First-principles data

GLLB-SC gives scheelite CaWO4 (+2% isotropic strain within the (100) plane) a computed Eg^dir of 6.354 eV.

rMS-RPBEl predicts that Hf2O (hafnium oxide) (space group P42/mnm, No. 136) has an average volume per atom of 15.4 A^3/atom.